WC predicts that a nanosheet of ReSTe has a density of states N(E) averaged over approximately EF ± 0.2 eV of 0.851 states/eV per atom. DFT (r2SCAN) predicts that ScTiO3 (space group Pm-3m) (at 4 GPa) has a density of states N(E) averaged over approximately EF ± 0.2 eV of 0.510 states/eV per atom. DFT (PBE) gives Ni3Co3Cu2 (space group R-3m) a density of states N(E) averaged over approximately EF ± 0.2 eV of 1.347 states/eV per atom, a spin polarization P close to the Fermi level of -75.97 % and a maximum local spin moment of 1.932 Bohr magnetons. DFT (LDA) predicts that Al6CuPt2 (space group P-3m1) (at 2 GPa) has a density of states N(E) averaged over approximately EF ± 0.2 eV of 0.337 states/eV per atom. LAK gives AlTiCN (space group P4/mmm) a density of states N(E) averaged over approximately EF ± 0.2 eV of 0.045 states/eV per atom. DFT (PBE) gives PdZrP2 (space group P4/nmm) a density of states N(E) averaged over approximately EF ± 0.2 eV of 0.532 states/eV per atom. LDA (VWN) predicts that MoCu (space group P4/nmm) (on the lattice of TiCu) has a density of states N(E) averaged over approximately EF ± 0.2 eV of 0.684 states/eV per atom and a ⟨vF⟩ of 3.803 10⁵ m/s. DFT (PBEsol) gives NbBiPb2O6 (space group P4/mmm) a density of states N(E) averaged over approximately EF ± 0.2 eV of 0.211 states/eV per atom.